{"compound": "amorphous SiO2", "system": "one Ar atom, at one cell's bottleneck, in a ring of 9 Si and 9 O atoms, centred 2.57 Å from the nearest atom of the undisturbed glass, closest contact Ar to O 2.78 Å", "method": "transition-state theory on r²SCAN+rVV10", "remark": "not checked against measurements; a learned potential made the glass; uncertain by an order of magnitude or more", "log10 of the permeability in mol/(m s Pa) (that cell's, dilute gas, 25 °C)": -16.6, "log10 of the permeability in mol/(m s Pa) (that cell's, dilute gas, 200 °C)": -15.5, "log10 of the permeability in mol/(m s Pa) (that cell's, dilute gas, 400 °C)": -14.9, "log10 of the permeability in mol/(m s Pa) (that cell's, dilute gas, 900 °C)": -14.3}